Calculated properties

Formula & Space group & System & Functional & DOS within ~0.2 eV of E$_{F}$ [states/eV per atom] \\
\hline
CoNiGeSi & P2$_{1}$ & (001) facet, 13.6 Å film & PBEsol & 0.476 \\